Computed values

Compound	Space group	Method	Remark	ΔE relative to the WZ phase [meV atom⁻¹]
rock-salt gallium(III) nitride	-	DFT (LDA)	-	427.7
zinc(II) oxide (ZnO)	P4$_{2}$/mnm	revPBE	-	33.49
NaCl-type cadmium(II) sulfide	-	SevenNet-0 (machine-learned potential)	doubtful: it includes the strain energy of another functional's geometry	128.5